DFT results

A surface Hf atom (bonded to 6 O, and to N of the adsorbate; 1.8 Å below the adsorbate-free surface's top heavy atom) beside intact adsorbed N2H4 on hydroxylated monoclinic HfO2(-111), with 2.3 terminal OH and 2.3 bridging OH per nm² (coverage 0.76 per nm²) was studied in PBEsol ΔSCF on r²SCAN+rVV10 geometries (remark: its lab check passed, but had no case like this; less sure for a transition metal in a compound), where its Hf 4f7/2 binding energy shift relative to the substrate peak equals 0.06 eV.